Calculations on a Zn atom (bonded to 4 O at 1.89 to 1.99 Å) in a-Ga-Zn-O (cation ratio Ga:Zn = 1:5) (quenched sample no. 4, free of defects) with LAK on r2SCAN geometries (remark: such values missed their lab check; a learned potential made the glass; the sign means little, as η is near 1) yield a C_Q(⁶⁷Zn) of -17.3 MHz. Calculations on a Zn atom (bonded to 5 O; 3.32 Å from the defect) at an O vacancy holding one H (charge -1; as H on metal; the missing O was bonded to 1 In and 3 Zn; nearest metals In at 1.7 Å, Zn at 1.9 Å, Zn at 2.0 Å, Zn at 2.2 Å and Zn at 3.1 Å) in a-In-Zn-O (cation ratio In:Zn = 1:3) with LAK on r2SCAN geometries (remark: such values missed their lab check; a learned potential made the glass; it may ionize in a larger cell; metals trap two of the electrons, and in HSE06 such forms are almost never as stable as charge +1) yield a C_Q(⁶⁷Zn) of -12.1 MHz. With HSE06 on r2SCAN geometries, we obtain for a Zn atom (bonded to 4 O; 3.76 Å from the defect) at an O vacancy holding one H (charge +1; as H on metal; the missing O was bonded to 2 Ga and 1 Zn; nearest metals Ga at 1.9 Å, Zn at 2.0 Å, Ga at 2.5 Å, Ga at 2.5 Å and Zn at 3.5 Å) in a-Ga-Zn-O (cation ratio Ga:Zn = 2:1) (remark: such values missed their lab check; a learned potential made the glass; includes a lasting rearrangement of the glass) a C_Q(⁶⁷Zn) of 23.2 MHz. Calculations on a Zn atom (neighbours O at 1.95, 1.98, 2.00 and 2.07 Å; nearest metal Zn at 2.68 Å; 2.52 Å from the defect) at interstitial H (charge +1; as a hydroxyl; nearest metals Zn at 2.5 Å, Zn at 2.6 Å, Zn at 2.6 Å, In at 2.6 Å and In at 2.8 Å) in a-In-Zn-O (cation ratio In:Zn = 1:1) with HSE06 on r2SCAN geometries (remark: such values missed their lab check; a learned potential made the glass) yield a C_Q(⁶⁷Zn) of 25.7 MHz and a quadrupolar asymmetry parameter η_Q of 0.84.